DFT results

| crystal | space group | case | functional | remark | result |
|---|---|---|---|---|---|
| Au_1 on Rh(111) | - | unreacted with the surface | GGA-PBEsol | the same calculation in r2SCAN+rVV10 missed its lab check | binding energy against the free atom (positive if bound) 3.37 eV |
| low-density a-InGaZnO4 (ρ = 5.24 g/cm³) | - | O atom (bonded to 2 In and 1 Ga; 3.77 Å from the defect) at an O vacancy (charge +2; the missing O was bonded to 1 Ga and 2 Zn; nearest metals Zn at 1.9 Å, Zn at 2.0 Å, Ga at 2.2 Å, Zn at 3.3 Å and Ga at 3.5 Å) | LAK on r2SCAN geometries | such values missed their lab check; a learned potential made the glass; the sign means little, as η is near 1 | quadrupole coupling C_Q of ¹⁷O -3.33 MHz |
| 4H-carborundum | - | Si-site Au, in its lowest form at each charge | r²SCAN | not checked against measurements | lowest principal value of the elastic dipole (positive if it expands the crystal) (charge -1, Fermi level at the valence band top) 8.9 eV; middle principal value of the elastic dipole (positive if it expands the crystal) (charge -1, Fermi level at the valence band top) 8.9 eV; highest principal value of the elastic dipole (positive if it expands the crystal) (charge -1, Fermi level at the valence band top) 22.5 eV |
| F interstitial in amorphous Ga2O3 | - | at a site where it rests at charge -1 as a fluoride ion, with F bonded to Ga at 2.01 Å, Ga at 2.02 Å, Fermi level at the conduction band minimum, against ½F2 | r²SCAN | a learned potential made the glass; not checked against measurements; one site in one model | formation energy (charge -1) -3.90 eV |
| product complex of the gas-phase protolysis Cu(iPr-amd) + HI → CuI + HiPr-amd | - | singlet; HiPr-amd: N,N'-diisopropylacetamidine, iPr-amd: N,N'-diisopropylacetamidinate | ωB97X-D3(BJ) | - | H-N distance (bond that the reaction forms) 1.01 Å; H-N Mayer bond order (bond that the reaction forms) 0.98 |
| pristine bixbyite-type In2O3(111) | - | surface O atom (bonded to H and 3 In; 0.1 Å above the adsorbate-free surface's top heavy atom) beside reacted acetic acid (split into C2H3O2 (on In) and H (on O)), coverage 0.56 per nm² | HSE06 ΔSCF on r2SCAN+rVV10 geometries | other products may be lower | core-level O 1s binding energy (from the vacuum level of the adsorbate-free surface, calibrated to one measured line) 537.09 eV; core-level O 1s binding-energy shift (relative to the substrate's own line) 2.19 eV |
| RuAl | Pm-3m | in compression along [111], other stresses relaxed | r²SCAN | past the first instability in r2SCAN | stiffness of the softest long-wavelength acoustic wave (at 12% compressive strain) 52.8 GPa; stiffness of the softest long-wavelength acoustic wave (at 20% compressive strain) -62.9 GPa; stiffness of the softest long-wavelength acoustic wave (at 30% compressive strain) -332.9 GPa |
| diamond cubic elemental silicon | Fd-3m | complex of a substitutional In dopant and Li at an interstitial site, in its lowest form at each charge | DD-r2SCAN | - | lowest principal value of the elastic dipole (positive if it expands the crystal) (charge 0) 9.6 eV; middle principal value of the elastic dipole (positive if it expands the crystal) (charge 0) 9.6 eV; highest principal value of the elastic dipole (positive if it expands the crystal) (charge 0) 12.0 eV |
| amorphous HfO2 with an initial OH coverage of 6.7 nm⁻², after substitution of 1.7 OH/nm² by Br | - | reaction OH(surface) + HBr(g) → Br(surface) + H2O(g), 1.20 nm² cell | r2SCAN+rVV10 | not checked against measurements; a rebuilt layer, which a real surface needn't reach; one patch of a glass that a learned potential made | mean reaction energy (from zero up to this coverage) -0.62 eV; mean reaction energy (from 0.8 per nm² up to this coverage) -0.50 eV |
| Ti:HfO2 in the antipolar Pbca phase, 6.25 cation% Ti | - | clamped to the polar phase's (111) plane at -1% biaxial strain, in its own lowest orientation, one quasi-random Hf30Ti2O64 cell | HSE06 on r2SCAN+rVV10 geometries | not checked against measurements | highest filled level relative to the polar Pca21 film's (aligned at the anions) -0.12 eV; lowest empty level relative to the polar Pca21 film's (aligned at the anions) -0.08 eV |
| monoclinic ZrO2 | P21/c | Ge on Zr's site, charge -1, spin 1/2, about C1 symmetry, nucleus: O with 1 Ge at 1.84 Å and 2 Zr at 2.07 to 2.17 Å, 1.84 Å from the atom with the most spin | HSE06 | this charge is never the stable one | net p spin on the atom (in its PAW sphere) 0.063 electrons |
| adjacent Mo and Te vacancies in a freestanding 2H-MoTe2 monolayer | - | - | r2SCAN+rVV10 | not checked against measurements | formation energy when neutral (from bcc Mo and solid Te) 4.63 eV; formation energy when neutral (Mo-rich) 4.30 eV; formation energy when neutral (Te-rich) 3.96 eV |
| amorphous Al2O3 surface at a coverage of 7.2 OH per nm² | - | surface O atom (bonded to 2 Al, and to C of the adsorbate; 1.9 Å below the adsorbate-free surface's top heavy atom) beside intact adsorbed CF2, coverage 0.90 per nm² | PBEsol ΔSCF on r2SCAN+rVV10 geometries | its lab check passed, but had no case like this; one small patch, and a learned potential made the glass; the surface is metastable, as it has a lower form; at best metastable, as a reacted form is lower; a bond of the surface opens | core-level O 1s binding energy (from the vacuum level of the adsorbate-free surface, calibrated to one measured line) 537.35 eV; core-level O 1s binding-energy shift (relative to the substrate's own line) 1.31 eV |
| gaseous mmp | - | name: 1-methoxy-2-methyl-2-propoxyl radical | PBE0-D3(BJ)//ωB97X-D3(BJ) | not checked against measurements | vertical ionization energy 8.93 eV; adiabatic ionization energy (the cation is rearranged) 5.56 eV; vertical electron affinity 1.60 eV; anion vertical detachment energy 1.91 eV |
| amorphous Al2O3 film on amorphous InGaZn4O7 | - | Al atom (bonded to 5 O at 1.79 to 2.07 Å; 2.0 Å from the defect's centre; 1.8 Å into the amorphous Al2O3 from the interface) at an O vacancy with added 2 H (charge +4; 0.1 Å into the amorphous InGaZn4O7 from the interface) in a stack | HSE06 ΔSCF | atoms' shifts narrowly missed their lab check; one small model of the interface; includes a wider rearrangement of the stack; the passivant doesn't stay bonded at the defect; the frozen core made Al's shifts 12% off in test molecules | core-level Al 2p binding-energy shift (relative to the mean line inside the amorphous Al2O3 without the defect) 2.02 eV |
| Si–O bond-breaking step in the wet etching of SiO2 (modeled by the Si(OSiH3)(OH)2-OSiH3 cluster) by aqueous HF with H3PO4 | - | 3 further explicit waters, etchant at 1 mol/L, its parts already together, associative path | LC-ωPBE-D3(BJ)/SMD//B3LYP-D4 | this method missed its lab check | Gibbs energy barrier at 25 °C (largest rise from the reactants or any minimum reached first) 63.0 kJ/mol; log10 of the Eyring rate per bond in s⁻¹ (25 °C, 1 mol/L of preassociated etchant) 1.8 |
| gas-phase dissociative ionization e⁻ + Me2C=CH2 → CH3CCH2⁺ + CH3 + 2 e⁻ | - | parent molecule: isobutene | PBE0-D3(BJ)//ωB97X-D3(BJ) | - | thermochemical threshold energy at 0 K 11.62 eV |
| a-SiO2 with a surface OH coverage of 4.1 per nm² | - | HfCl4 adsorbed on a full inhibitor layer of pivalic acid (bound by tBuCOOH + OH* → C5H9O2* + H2O; 2.8 per nm²), less one molecule per cell,, 1.45 nm² cell | optB88-vdW//r2SCAN+rVV10 | not checked against measurements; one patch of a glass that a learned potential made; the slab has a lower form | molecular adsorption energy (negative if bound) -1.25 eV |
| B4 zinc monoxide | - | complex of O-site N and the O vacancy, charge -1, Cs symmetry, local vibrational mode: the 3rd highest of 3, mainly a stretch of Zn-N | r²SCAN | its lab check passed, but had no case like this; may lie within the host's longitudinal optical band | isotope shift of the harmonic wavenumber (¹⁵N in place of ¹⁴N at the defect's N) -15.5 cm-1 |
| amorphous indium gallium zinc oxide with an atomic ratio of In:Ga:Zn = 2:1:1 | - | O atom (bonded to 2 In and 1 Zn at 2.06 to 2.12 Å), defect-free, quenched sample 6 | r²SCAN | such values missed their lab check; a learned potential made the glass | quadrupole coupling C_Q of ¹⁷O -2.75 MHz; field-gradient asymmetry η 0.89 |
| zincblende Ge0.5Si0.5 | F-43m | Si-site Pd, ordered model, neutral, 1e20 defects/cm³, 300 K, relaxation-time approximation | r2SCAN + T-matrix and Boltzmann transport | this method missed its lab check; may not be converged in the phonon mesh; rough, as its electronic state depends on the k-points; the real, disordered material conducts heat much less well; rough, as an atom is too loosely held to be harmonic | phonon frequency (below which 50% of the heat is carried) 3.4 THz; phonon mean free path (below which 50% of the heat is carried) 29 nm |
| *CH3CC → *CH2CC + *H on the Al/Ni-terminated NiAl(110) facet | - | - | optB88-vdW//rev-vdW-DF2 | not checked against measurements | reaction energy (each species adsorbed separately) 0.60 eV |
| bare (110)-oriented tungsten surface | - | surface W atom (bonded to H and 10 W, and to C of the adsorbate; level with the adsorbate-free surface's top heavy atom; one of 3 alike) beside reacted AlEt3 (split into C2H5Al (on W) and 2 × C2H5 (on W)), coverage 0.88 per nm² | RPBE ΔSCF on r2SCAN+rVV10 geometries | its lab check passed, but had no case like this; other products may be lower | core-level W 4f7/2 binding energy (from the Fermi level, calibrated to one measured line) 31.25 eV; core-level W 4f7/2 binding-energy shift (relative to the substrate's own line) -0.14 eV |
| Mo (110), bare | - | reaction [C4H9S]* + MoO2(acac)2 → acac* + [C4H9S]MoO2(acac) (MoO2(acac)2 = bis(acetylacetonato)dioxomolybdenum) at a full inhibitor layer of butanethiol (bound by BuSH → C4H9S* + ½ H2; 5.9 per nm²), less one molecule per cell,, 1.54 nm² cell | rev-vdW-DF2//r2SCAN+rVV10 | not checked against measurements; from a constrained structure, not a true saddle | transition-state energy (relative to the separated reactants) 2.10 eV; activation barrier (from the adsorbed state) 2.77 eV |